Simulation summary

crystal, space group, system, method, remark, isotropic ⁷⁵As hyperfine coupling a [MHz], axial ⁷⁵As hyperfine coupling b (A∥ = a + 2b) [MHz]
zinc-blende GaAs, F4̄3m, "(As_Ga–Ga_As) defect complex, charge -1, spin 1/2, about C3v symmetry, nucleus: As with 4 Ga at 2.45 to 2.46 Å, 3.93 Å from the atom with the most spin, mean of 6 alike", r2SCAN on HSE06 geometries, this charge is never the stable one; the isotropic part lacks core polarization; in a test radical the isotropic part was over 25% off the all-electron value, 70.0, 3.62